Calculated properties

Compound  Case  Method  Remark  Eel(TS2, H transfer) − Eel(separated reactants) [kJ/mol]
the aqueous cleavage of the Ge-O bond of Ge(OGeH3)2(OH)-OGeH3 (a cluster model of GeO2) by HF2⁻  3 further explicit waters, etchant at 1 mol/L, associative path  ωB97M-V/SMD//B3LYP-D4  this method missed its lab check; the vibrations don't confirm a saddle  -56.7